Ti₂Al₃ in I4/mmm | PET-OMat-S (machine-learned potential) | isotropic shear modulus μ (Hill approximation) 55.59 GPa | isotropic Young's modulus in the Voigt–Reuss–Hill (VRH) scheme 142.4 GPa | second-order elastic constant C11 184.4 GPa | second-order elastic constant C12 55.38 GPa | second-order elastic constant C13 92.14 GPa | second-order elastic constant C33 127.5 GPa
InHBr₂ in I4/mcm | SG4 (remark: doubtful: it relaxed to a cell whose proportions differ from the given one's by over 8%) | isotropic shear modulus μ (Hill approximation) 6.42 GPa | isotropic Young's modulus in the Voigt–Reuss–Hill (VRH) scheme 16.92 GPa | second-order elastic constant C11 31.10 GPa | second-order elastic constant C12 19.39 GPa | second-order elastic constant C13 13.15 GPa
Ag₂MnSiSSe₃ in Cm | DFT-r2SCAN | isotropic shear modulus μ (Hill approximation) 15.67 GPa | isotropic Young's modulus in the Voigt–Reuss–Hill (VRH) scheme 43.08 GPa | largest local magnetic moment (spin contribution) 4.389 Bohr magnetons | polycrystalline Poisson's ratio ν (Hill average) 0.375 | polycrystalline longitudinal sound velocity 3.984 km/s | isotropic aggregate V_S 1.782 km/s
Pb4AsSbBr2 in P2/m | PET-OMat-S (machine-learned potential) | isotropic shear modulus μ (Hill approximation) 14.99 GPa | isotropic Young's modulus in the Voigt–Reuss–Hill (VRH) scheme 39.06 GPa | polycrystalline Poisson's ratio ν (Hill average) 0.303 | polycrystalline longitudinal sound velocity 2.675 km/s | isotropic aggregate V_S 1.422 km/s | Θ_D (elastic) 147.2 K